Q: What does HISS give for NiAlMo₈Ti₂ in P1̄?
A: The mean density of states in a window of roughly ±0.4 eV centred on EF is 0.654 states/eV per atom.

Q: What does DFT-LDA give for MoV₁₁ in Immm (+0.75% uniaxial strain along [010])?
A: The mean density of states in a window of roughly ±0.4 eV centred on EF is 1.538 states/eV per atom.

Q: What does PBEsol+SOC give for Pt₄BaO₈ in R3̄m (remark: doubtful: a missing or small moment may come from starting with too little spin, or none)?
A: The mean density of states in a window of roughly ±0.4 eV centred on EF is 0.680 states/eV per atom.

Q: What does optB86b-vdW give for IrTaGe in P4̄2m?
A: The mean density of states in a window of roughly ±0.4 eV centred on EF is 0.247 states/eV per atom.

Q: What does vdW-DF-cx give for W₂Sr₃N₆ in I4/mmm?
A: The mean density of states in a window of roughly ±0.4 eV centred on EF is 0.120 states/eV per atom.

Task: estimate the GGA-PBEsol result for Ge₁₀SiC in Cm (at 4 GPa).
Answer: mean density of states in a window of roughly ±0.4 eV centred on EF 0.110 states/eV per atom

Task: estimate the HSE result for Ta₃Cd₂O₈ in C2/m.
Answer: mean density of states in a window of roughly ±0.4 eV centred on EF 0.211 states/eV per atom

Q: What does r²SCAN give for NiPtAl12 in P-1?
A: The mean density of states in a window of roughly ±0.4 eV centred on EF is 0.340 states/eV per atom.

Task: estimate the r²SCAN-L result for Au₄MgAs₂ in P4₂/mnm (on the lattice of MgAu4P2).
Answer: mean density of states in a window of roughly ±0.4 eV centred on EF 0.184 states/eV per atom

Task: estimate the r²SCAN result for Al₁₀GaInN₁₀As₂ in P1 (+1% uniaxial strain along [100]).
Answer: mean density of states in a window of roughly ±0.4 eV centred on EF 0.034 states/eV per atom, E_strained − E_unstrained 0.657 meV atom⁻¹ and uniaxial tensile stress (negative in compression) 1.805 GPa

Task: estimate the r²SCAN result for CoCu11 in C2/m (+3% biaxial strain in the (010) plane).
Answer: mean density of states in a window of roughly ±0.4 eV centred on EF 0.338 states/eV per atom, degree of spin polarisation around EF -14.03 %, max. atomic spin moment ms 1.915 μ_B and direction-averaged in-plane stress σip (positive for tension) 7.718 GPa

Task: estimate the DFT-LDA result for BiSn₄Ga₂As in Aem2 (+3.6% biaxial strain in the (001) plane, other dimensions held).
Answer: mean density of states in a window of roughly ±0.4 eV centred on EF 0.204 states/eV per atom